crystal, space group, measured, functional, result
tetragonal Be3CuEu2Ge4, P-4m2, -, r2SCAN meta-GGA, D_calc 6.87 g/cm^3; energy above the convex hull of competing phases 27 meV/atom; cohesive energy (E_coh) 3.90 eV/atom; N(E_F) 0.37 per eV per atom
HgCoF5, P-1, -, r2SCAN+rVV10, D_calc 6.62 g/cm^3; cohesive energy (E_coh) 3.38 eV/atom
rhombohedral Ba3Ho2O6, R-3c, -, HSE06 hybrid DFT, D_calc 7.15 g/cm^3; energy above the convex hull of competing phases 20 meV/atom
tetragonal AcGe6LaPt2, P4mm, -, r2SCAN meta-GGA, D_calc 9.56 g/cm^3; energy above the convex hull of competing phases 7 meV/atom; cohesive energy (E_coh) 5.00 eV/atom; N(E_F) 0.24 per eV per atom
tetragonal ordered Cs0.5Li0.5Cl, P4/nmm, -, r2SCAN meta-GGA, D_calc 3.07 g/cm^3; energy above the convex hull of competing phases 7 meV/atom; cohesive energy (E_coh) 3.38 eV/atom
GdBrF, R3m, -, r2SCAN+rVV10, D_calc 6.44 g/cm^3; energy above the convex hull of competing phases 227 meV/atom; cohesive energy (E_coh) 4.96 eV/atom
tetragonal Au2PbS2, P4_12_12, -, r2SCAN meta-GGA, D_calc 8.88 g/cm^3; energy above the convex hull of competing phases 6 meV/atom; cohesive energy (E_coh) 3.44 eV/atom
Hf2Br3Cl3, Amm2, -, r2SCAN+rVV10, D_calc 5.18 g/cm^3; energy above the convex hull of competing phases 30 meV/atom; cohesive energy (E_coh) 4.47 eV/atom
tetragonal Al2Au2Th, P4/nmm, -, r2SCAN meta-GGA, D_calc 11.22 g/cm^3; cohesive energy (E_coh) 4.77 eV/atom; N(E_F) 0.36 per eV per atom
orthorhombic BaPbSr, Pnma, -, r2SCAN+rVV10, D_calc 5.76 g/cm^3; energy above the convex hull of competing phases -20 meV/atom; cohesive energy (E_coh) 3.18 eV/atom
tetragonal FeO6P2, I-42m, -, r2SCAN meta-GGA, D_calc 2.22 g/cm^3; cohesive energy (E_coh) 5.25 eV/atom
orthorhombic IO2Ta, Cmcm, -, r2SCAN meta-GGA, D_calc 7.15 g/cm^3; energy above the convex hull of competing phases -18 meV/atom; cohesive energy (E_coh) 6.07 eV/atom
rhombohedral AuLuTe2, R-3m, -, r2SCAN+rVV10, D_calc 9.45 g/cm^3; cohesive energy (E_coh) 4.04 eV/atom; N(E_F) 0.041 per eV per atom
cubic Cl6ScW, Fm-3m, -, r2SCAN+rVV10, D_calc 3.15 g/cm^3; energy above the convex hull of competing phases 260 meV/atom; cohesive energy (E_coh) 4.08 eV/atom
Li3Fe2Cr2O8, C2/m, -, r2SCAN+U, D_calc 4.25 g/cm^3; energy above the convex hull of competing phases 77 meV/atom
triclinic sodium scandium tetrafluoride, P1, -, r2SCAN meta-GGA, D_calc 3.77 g/cm^3; cohesive energy (E_coh) 5.25 eV/atom
trigonal Mg2N2Sr, P-3m1, -, r2SCAN meta-GGA, D_calc 3.80 g/cm^3; energy above the convex hull of competing phases -30 meV/atom; cohesive energy (E_coh) 3.83 eV/atom
rhombohedral thallium(I) bromide, R-3, "TlBr (CsCl type, Pm-3m): density 7.56 g/cm³; TlBr (Pm-3m): cohesive energy 2.4 eV per atom", r2SCAN+rVV10, D_calc 6.77 g/cm^3; energy above the convex hull of competing phases 57 meV/atom; cohesive energy (E_coh) 2.81 eV/atom
SrCoO3, I4/mmm, "SrCoO3 (perovskite, Pm-3m): density 5.605 g/cm³ (from unit-cell volume)", r2SCAN+U, D_calc 5.70 g/cm^3; energy above the convex hull of competing phases 62 meV/atom; N(E_F) 0.21 per eV per atom
hexagonal Al3LuNi2, P6/mmm, -, r2SCAN meta-GGA, D_calc 6.78 g/cm^3; energy above the convex hull of competing phases 2 meV/atom; cohesive energy (E_coh) 4.75 eV/atom; N(E_F) 0.37 per eV per atom
tetragonal CrINiO6, P4_2nm, -, r2SCAN+U, D_calc 5.85 g/cm^3
triclinic BaP2PbSe6, P-1, -, r2SCAN+rVV10, D_calc 5.31 g/cm^3; energy above the convex hull of competing phases 10 meV/atom; cohesive energy (E_coh) 3.67 eV/atom
cubic Co3Mn, Pm-3m, -, r2SCAN meta-GGA, D_calc 8.21 g/cm^3; cohesive energy (E_coh) 4.32 eV/atom; N(E_F) 0.82 per eV per atom
orthorhombic uranium borocarbide, Cmcm, -, r2SCAN meta-GGA, D_calc 11.88 g/cm^3; energy above the convex hull of competing phases -43 meV/atom; cohesive energy (E_coh) 6.95 eV/atom; N(E_F) 0.73 per eV per atom